Calculated properties

* Pt3O8 (No. 148): vdW-DF2 E_f -0.51 eV/atom
* TiRhAl2 (No. 187): r²SCAN Debye temperature from elastic wave velocities 500.3 K
* TaIn2F8 (No. 12): r2SCAN+rVV10 calculated density 5.447 g cm⁻³, mean nearest-neighbour (NN) spacing 1.955 Å, length of lattice vector a 13.89 Å, cell parameter along the b axis 5.018 Å, mean distance d_avg of the 4 nearest atoms from the In site 2.396 Å
* Sc4GeO8 (No. 12): r2SCAN+rVV10 cell volume per atom 11.8 Å^3/atom
* Sr2CAs2ClBr (No. 8), -1% [010] uniaxial strain: HSE06 d_max from C to its first coordination shell 1.749 Å, strain averaged over the two transverse directions 0.329 %
* ZrPd3Au2 (Cmmm): r²SCAN d_max from Pd to its first coordination shell 2.963 Å
* MnCoZn4 (No. 123): HSE06 (remark: doubtful; without LO-TO splitting) highest phonon wavenumber at q = 0 (without LO–TO splitting) 220 cm^-1
* AgGaAl5 (No. 123): PBEsol electrical resistivity at 300 K 9.3 micro-ohm cm
* Mg2RhAl2In (No. 12): BEEF-vdW (remark: doubtful: the cell and its end members may not have kept one structure) E_mix (ref. Mg2RhAl3 and Mg2RhIn3, both R-3m) 33.99 meV/atom
* K3MgCoBiO6 (No. 5): r²SCAN cell volume per atom 13.6 Å^3/atom
* Si3GeSn2 (I-4m2): PBEsol calculated band gap Eg 0.19 eV
* ordered CuIn0.5Ga0.5SeS (No. 42): PBEsol bulk modulus 74 GPa
* tetragonal diiron boride, at 4 GPa: HSE06 magnetic moment 1.69 Bohr magnetons per atom; vs experiment: Fe2B (Al2Cu type, I4/mcm) at ambient pressure: saturation moment per atom 1.28 μB (bulk magnetic measurements)
* Nb3CoMo4 (No. 123): PBEsol (remark: without LO-TO splitting) highest phonon wavenumber at q = 0 (without LO–TO splitting) 251 cm^-1
* ordered Ba0.5Sr0.5MgSi0.75Ge0.25 (No. 107): PET-OMat-S (machine-learned potential) bulk modulus 36 GPa
* Sc4ZnCd3Sn4 (Imm2): PBEsol E_f -0.41 eV/atom
* ordered Mo1.5W0.5IrCu (No. 21): PBEsol polycrystalline P-wave velocity 5.189 km/s, speed of sound (shear waves, polycrystal) 2.354 km/s, Debye temperature from elastic wave velocities 327.6 K
* In5N2PAs2 (No. 160), +0.8% equibiaxial strain in (0001): HSE06 calculated band gap Eg 0.00 eV
* K2BaMoWO8 (R3m): r²SCAN (remark: doubtful) electron effective mass m* 5.13 m_e
* MgTaIr2 (No. 47): PET-MAD-S 1.6 (machine-learned potential) polycrystalline shear modulus in the Voigt-Reuss-Hill approximation 82.94 GPa, Hill-averaged Young's modulus 211.8 GPa, Poisson's ratio νH in the Hill approximation 0.277, polycrystalline P-wave velocity 4.140 km/s, speed of sound (shear waves, polycrystal) 2.301 km/s, Debye temperature from elastic wave velocities 305.2 K
* PtPd (No. 141): r²SCAN cell volume per atom 15.1 Å^3/atom
* InAl3AsSb3 (P3m1), on the lattice of InGa3AsSb3: HSE12 calculated smallest direct gap 0.508 eV
* BaAs3 (No. 12): r²SCAN (remark: without LO-TO splitting) highest phonon wavenumber at q = 0 (without LO–TO splitting) 251 cm^-1
* GeHgSe2 (R3m): rVV10 frequency of the lowest Γ-point optical mode (negative values denote imaginary frequencies) 27.24 cm^-1
* Y3CuSnS7 (No. 173), (0001) in-plane biaxial strain of +3%, no out-of-plane cell relaxation: r²SCAN ε(0) 17.4
* ordered Mg0.25Zn0.75S0.5Se0.5 (No. 160), +0.5% [0001] uniaxial strain: r2SCAN+D3(BJ) calculated smallest direct gap 2.092 eV
* Cu2ScInS3Te (No. 1): PBEsol electron effective mass m* 0.25 m_e
* ordered LaTa0.5Nb1.5Ir2 (No. 21): BLYP N(E) within ~0.2 eV of EF 0.652 states/eV per atom
* Ga4NPAs2 (No. 82): PET-OMAD-S+D3(BJ) (machine-learned potential) E_f -0.30 eV/atom
* plattnerite (lead dioxide), -0.75% [100] uniaxial strain: SOGGA frequency of the lowest Γ-point optical mode (negative values denote imaginary frequencies) -28.56 cm^-1
* NbV5 (No. 65): BLYP N(E) within ~0.2 eV of EF 1.665 states/eV per atom
* Ca3PbF8 (No. 221), +1.6% equibiaxial strain in (001): PET-OMAD-S (machine-learned potential) strain energy Es 3.504 meV/atom, direction-averaged in-plane stress σip (positive for tension) 2.428 GPa